## splitting of surface-bound Si3H8 into adsorbed SiH3SiH2SiH2 and one hydrogen adatom on the silicon-terminated (111) face of C54-structure TiSi2 precovered with 8.8 extra silicon atoms per square nanometer, 1.36 nm² surface supercell
harmonic transition-state theory on r2SCAN+rVV10//rev-vdW-DF2 results
remark: the same calculation in rev-vdW-DF2 missed its lab check on clean surfaces' barriers
log10 of the rate constant of the forward reaction in s⁻¹ at 200 °C: 3.9
log10 of the rate constant of the forward reaction in s⁻¹ at 300 °C: 5.3
log10 of the rate constant of the forward reaction in s⁻¹ at 400 °C: 6.3
log10 of the reverse rate coefficient in s⁻¹ per surface site at 300 °C, for unit coverages of the reacting species: -0.9
log10 of the probability of reaction per surface impingement from the gas at 300 °C: -7.5

## surface reaction CO2* → CO* + O* on the Al-terminated γ-TiAl(110) surface
harmonic transition-state theory on RPBE//rev-vdW-DF2 results
log10 of the rate constant of the forward reaction in s⁻¹ at 200 °C: 12.7
log10 of the rate constant of the forward reaction in s⁻¹ at 300 °C: 12.8
log10 of the rate constant of the forward reaction in s⁻¹ at 400 °C: 12.9
log10 of the reverse rate coefficient in s⁻¹ per surface site at 300 °C, for unit coverages of the reacting species: -0.6
log10 of the probability of reaction per surface impingement from the gas at 300 °C: -1.9

## splitting of CH2NC(CH2)N* into CH2CN* and CH2N* on the NiSi2(111) surface with silicon as the outermost layer
harmonic transition-state theory on optB88-vdW//rev-vdW-DF2 results
remark: the same calculation in rev-vdW-DF2 missed its lab check on barriers
log10 of the rate constant of the forward reaction in s⁻¹ at 200 °C: 8.0
log10 of the rate constant of the forward reaction in s⁻¹ at 300 °C: 9.1
log10 of the rate constant of the forward reaction in s⁻¹ at 400 °C: 9.9
log10 of the reverse rate coefficient in s⁻¹ per surface site at 300 °C, for unit coverages of the reacting species: 9.1

## reaction Mo(OH)Cl4* + H* → MoCl4* + H2O* on the Mo(321) surface
harmonic transition-state theory on RPBE//rev-vdW-DF2 results
remark: only an estimate, as no saddle converged
lg(kf/s⁻¹) at 200 °C, site-normalised, unit coverages: 6.6
lg(kf/s⁻¹) at 300 °C, site-normalised, unit coverages: 8.2
lg(kf/s⁻¹) at 400 °C, site-normalised, unit coverages: 9.3

## dissociation of adsorbed SiHI into SiI* and H* on Si-terminated Mo3Si(110)
harmonic transition-state theory on rev-vdW-DF2 results
remark: this method missed its lab check on barriers
log10 of the rate constant of the forward reaction in s⁻¹ at 200 °C: 10.1
log10 of the rate constant of the forward reaction in s⁻¹ at 300 °C: 10.6
log10 of the rate constant of the forward reaction in s⁻¹ at 400 °C: 11.0

## reaction AlH3(N(CH3)3)* → AlH2(N(CH3)3)* + H* on Al/Sc-terminated Al3Sc(111) precovered with 16.4 Al per nm², 1.16 nm² surface supercell
harmonic transition-state theory on optB88-vdW//rev-vdW-DF2 results
remark: the same calculation in rev-vdW-DF2 missed its lab check on clean surfaces' barriers; the surface itself rearranges; the barrier may be too high, as the path starts above the reactants' lowest state; may be too fast, as any rise to the separated fragments isn't counted
log10 of the rate constant of the forward reaction in s⁻¹ at 200 °C: 7.1
log10 of the rate constant of the forward reaction in s⁻¹ at 300 °C: 8.1
log10 of the rate constant of the forward reaction in s⁻¹ at 400 °C: 8.8

## decomposition of surface-bound Ir(C2H5)(CO)3 to surface-bound Ir(C2H4)(CO)3 and hydrogen adatom on Ir(111)
harmonic transition-state theory on optB88-vdW//rev-vdW-DF2 results
remark: the same calculation in rev-vdW-DF2 missed its lab check on barriers; a ligand is bound by another atom than usual; only an estimate, as no saddle converged; further bonds break past the saddle
log10 of the rate constant of the forward reaction in s⁻¹ at 200 °C: 8.6
log10 of the rate constant of the forward reaction in s⁻¹ at 300 °C: 9.3
log10 of the rate constant of the forward reaction in s⁻¹ at 400 °C: 9.8
log10 of the reverse rate coefficient in s⁻¹ per surface site at 300 °C, for unit coverages of the reacting species: 6.3

## dissociation of adsorbed CH3N(CH3)CH2CHNCH3 into CH3N(CH3)CH2CNCH3* and H* on Si-terminated CoSi2(111)
harmonic transition-state theory on optB88-vdW//rev-vdW-DF2 results
remark: the same calculation in rev-vdW-DF2 missed its lab check on barriers
log10 of the rate constant of the forward reaction in s⁻¹ at 200 °C: 9.4
log10 of the rate constant of the forward reaction in s⁻¹ at 300 °C: 10.1
log10 of the rate constant of the forward reaction in s⁻¹ at 400 °C: 10.6
log10 of the reverse rate coefficient in s⁻¹ per surface site at 300 °C, for unit coverages of the reacting species: 7.3
log10 of the probability of reaction per surface impingement from the gas at 300 °C: 0.0

## the reaction MoH2Cp2* → MoH2(cyclo[CCHCHCHCH])(Cp)* + H* on Si-terminated tetragonal MoSi2(112)
harmonic transition-state theory on RPBE//rev-vdW-DF2 results
remark: the surface itself rearranges; the barrier may be too low, as DFT didn't follow the whole path; a much lower path may exist
log10 of the rate constant of the forward reaction in s⁻¹ at 200 °C: -3.1
log10 of the rate constant of the forward reaction in s⁻¹ at 300 °C: -0.4
log10 of the rate constant of the forward reaction in s⁻¹ at 400 °C: 1.5
log10 of the reverse rate coefficient in s⁻¹ per surface site at 300 °C, for unit coverages of the reacting species: -6.1
log10 of the probability of reaction per surface impingement from the gas at 300 °C: -17.5

## decomposition of surface-bound CH3NHCH2 to surface-bound CH3NHCH and hydrogen adatom on Rh(111)
harmonic transition-state theory on rev-vdW-DF2 results
remark: this method missed its lab check on barriers
log10 of the rate constant of the forward reaction in s⁻¹ at 200 °C: 9.4
log10 of the rate constant of the forward reaction in s⁻¹ at 300 °C: 10.0
log10 of the rate constant of the forward reaction in s⁻¹ at 400 °C: 10.5
log10 of the reverse rate coefficient in s⁻¹ per surface site at 300 °C, for unit coverages of the reacting species: 7.8

## cyclo[C(CC)CHCH(O)CHCH]* → CHCHCH(O)CHCCC* on Ru(10-11)
harmonic transition-state theory on optB88-vdW//rev-vdW-DF2 results
remark: the same calculation in rev-vdW-DF2 missed its lab check on barriers
log10 of the rate constant of the forward reaction in s⁻¹ at 200 °C: 1.9
log10 of the rate constant of the forward reaction in s⁻¹ at 300 °C: 4.0
log10 of the rate constant of the forward reaction in s⁻¹ at 400 °C: 5.4
common logarithm of the rate constant of the back reaction in s⁻¹ at 300 °C: 6.9

## surface reaction MoN(CO)(ads) → MoN(ads) + CO(ads) on Mo/N-terminated β-Mo2N(001)
harmonic transition-state theory on RPBE//rev-vdW-DF2 results
remark: the saddle is mainly another motion than the bond's breaking
log10 of the rate constant of the forward reaction in s⁻¹ at 200 °C: 9.9
log10 of the rate constant of the forward reaction in s⁻¹ at 300 °C: 10.5
log10 of the rate constant of the forward reaction in s⁻¹ at 400 °C: 11.0
log10 of the reverse rate coefficient in s⁻¹ per surface site at 300 °C, for unit coverages of the reacting species: 13.1

## surface reaction CH2NC_ads → CH2_ads + CN_ads over W(110)
harmonic transition-state theory on optB88-vdW//rev-vdW-DF2 results
remark: the same calculation in rev-vdW-DF2 missed its lab check on barriers
log10 of the rate constant of the forward reaction in s⁻¹ at 200 °C: 8.0
log10 of the rate constant of the forward reaction in s⁻¹ at 300 °C: 8.9
log10 of the rate constant of the forward reaction in s⁻¹ at 400 °C: 9.6
log10 of the reverse rate coefficient in s⁻¹ per surface site at 300 °C, for unit coverages of the reacting species: -4.3

## dissociation of adsorbed SiH2 into adsorbed SiH and an adsorbed H atom on Ni-terminated δ-Ni2Si(100) (axes b < a < c)
harmonic transition-state theory on optB88-vdW//rev-vdW-DF2 results
remark: the same calculation in rev-vdW-DF2 missed its lab check on barriers; the surface itself rearranges
log10 of the rate constant of the forward reaction in s⁻¹ at 200 °C: 9.9
log10 of the rate constant of the forward reaction in s⁻¹ at 300 °C: 10.5
log10 of the rate constant of the forward reaction in s⁻¹ at 400 °C: 10.9
log10 of the reverse rate coefficient in s⁻¹ per surface site at 300 °C, for unit coverages of the reacting species: 10.7

## the reaction CH3OH* → CH3O* + H* on Ni/Si-terminated NiSi(111)
harmonic transition-state theory on optB88-vdW//rev-vdW-DF2 results
remark: the same calculation in rev-vdW-DF2 missed its lab check on barriers
log10 of the rate constant of the forward reaction in s⁻¹ at 200 °C: 11.6
log10 of the rate constant of the forward reaction in s⁻¹ at 300 °C: 11.8
log10 of the rate constant of the forward reaction in s⁻¹ at 400 °C: 11.9
log10 of the reverse rate coefficient in s⁻¹ per surface site at 300 °C, for unit coverages of the reacting species: -1.7
log10 of the probability of reaction per surface impingement from the gas at 300 °C: 0.0

## elementary step Hf(NH)Cl3* → HfNCl3* + H* at the Hf/N-terminated (100) surface of HfN
harmonic transition-state theory on RPBE//rev-vdW-DF2 results
remark: the program warned about an electronic state
log10 of the rate constant of the forward reaction in s⁻¹ at 200 °C: -5.7
log10 of the rate constant of the forward reaction in s⁻¹ at 300 °C: -2.5
log10 of the rate constant of the forward reaction in s⁻¹ at 400 °C: -0.2
log10 of the reverse rate coefficient in s⁻¹ per surface site at 300 °C, for unit coverages of the reacting species: -1.2